Calculated properties

formula; symmetry; case; theory; result
ZrNi8; I4/mmm; no spin; DFT-PBEsol; "mean density of states in a window of roughly ±0.4 eV centred on EF 1.616 states/eV per atom; energy with respect to the ferromagnetically initialized state 3.40 meV per Ni atom"
monoclinic Mo₄Rh₈Co₃Ru; Cm; -; DFT-PBEsol; "mean density of states in a window of roughly ±0.4 eV centred on EF 0.796 states/eV per atom; spin polarization P close to the Fermi level 0.75 %; largest atomic spin magnetic moment 0.702 Bohr magnetons"
Hf4CoP; P4/mcc; -1.5% uniaxial strain along [001]; LAK; mean density of states in a window of roughly ±0.4 eV centred on EF 0.839 states/eV per atom
Gd3ZrO; P-4m2; -; HSEsol; "mean density of states in a window of roughly ±0.4 eV centred on EF 0.664 states/eV per atom; largest atomic spin magnetic moment 7.129 Bohr magnetons"
monoclinic Ti₆C₃S₂; C2/m; biaxially strained by -2% in the (100) plane; DFT-PBEsol; "mean density of states in a window of roughly ±0.4 eV centred on EF 0.477 states/eV per atom; strain energy Es 9.712 meV per atom; average in-plane stress (σxx + σyy)/2 (tensile > 0) -6.279 GPa"
trigonal BaMoAsO₆; P3̄1m; -; DFT-PBEsol; "mean density of states in a window of roughly ±0.4 eV centred on EF 0.269 states/eV per atom; spin polarization P close to the Fermi level 53.72 %; largest atomic spin magnetic moment 0.807 Bohr magnetons; total energy with respect to the P312-ordered phase 42.96 meV per atom"
trigonal AlGa₅N₅As; P3m1; -; vdW-DF2; mean density of states in a window of roughly ±0.4 eV centred on EF 0.082 states/eV per atom
Zr6CN5; C2/m; -2% uniaxial strain along [010]; vdW-DF2; "mean density of states in a window of roughly ±0.4 eV centred on EF 0.314 states/eV per atom; strain energy Es 5.528 meV per atom; σ_uniaxial (tensile > 0) -6.823 GPa"
monoclinic MoReS₂Te₂; Cm; strained +1.2% in shear between [001] and [010]; r2SCAN+D3(BJ); "mean density of states in a window of roughly ±0.4 eV centred on EF 0.235 states/eV per atom; strain energy Es 0.630 meV per atom; shear component of the stress tensor 0.782 GPa"
VSn3S8; P3m1; -; rev-vdW-DF2; "mean density of states in a window of roughly ±0.4 eV centred on EF 0.262 states/eV per atom; spin polarization P close to the Fermi level 76.43 %; largest atomic spin magnetic moment 1.186 Bohr magnetons"
monoclinic NbPtAg₃Pd; Pm; atomic ordering with Pm symmetry; LAK; mean density of states in a window of roughly ±0.4 eV centred on EF 0.603 states/eV per atom
orthorhombic Fe₃MnPtNi₇; Pmmm; -; DFT-r2SCAN; "mean density of states in a window of roughly ±0.4 eV centred on EF 0.622 states/eV per atom; spin polarization P close to the Fermi level -51.59 %; GH 91.25 GPa; Hill Young's modulus EH 237.0 GPa; largest atomic spin magnetic moment 3.801 Bohr magnetons; Poisson's ratio from the Hill-averaged bulk and shear moduli 0.299"
orthorhombic Ta₂NbW₅; Amm2; -; rev-vdW-DF2; mean density of states in a window of roughly ±0.4 eV centred on EF 0.533 states/eV per atom
hexagonal Sr₅Ga₅Si; P6̄m2; -; MS-PBEl; mean density of states in a window of roughly ±0.4 eV centred on EF 0.341 states/eV per atom
triclinic C₄₂H₂₄N₁₆S₂; P1̄; -; optB86b-vdW; mean density of states in a window of roughly ±0.4 eV centred on EF 0.067 states/eV per atom
orthorhombic InSb; Cmcm; biaxially strained by +2% in the (100) plane; DFT (LDA); "mean density of states in a window of roughly ±0.4 eV centred on EF 0.403 states/eV per atom; average in-plane stress (σxx + σyy)/2 (tensile > 0) 2.010 GPa"